compound, symmetry, case, method, remark, highest Γ-point phonon frequency [cm-1]
FeTi4, I4/m, +1.6% biaxial strain in the (001) plane, HSE06, without LO-TO splitting, 295